Computed values

ordered PbS0.25Se0.25Te0.5 (Pmm2) / LC-ωPBE / atomic volume: 30.6 Å^3/atom